| Compound | System | Method | Remark | Result |
|---|---|---|---|---|
| ferroelectric orthorhombic hafnium oxide | As_O, Wyckoff 4a site, coordinated by 3 Hf and 1 O, mean neighbour distance 2.21 Å | DD-RSH-CAM | - | r_min(As–O), charge state q = +7 1.79 Å; distance of the As atom from the lattice site, charge +7 1.77 Å |
| ferroelectric lithium tantalate | As_i | DFT (r2SCAN) | the guest may have taken a host atom's site | r_min(As–O), charge state q = +5 1.82 Å |
| trigonal yttrium oxyfluoride | As_O | DFT (r2SCAN) | - | r_min(As–O), charge state q = +7 1.75 Å; distance of the As atom from the lattice site, charge +7 2.55 Å; r_min(As–O), charge state q = +5 1.79 Å; distance of the As atom from the lattice site, charge +5 2.49 Å; r_min(As–O), charge state q = +3 1.88 Å; distance of the As atom from the lattice site, charge +3 2.74 Å |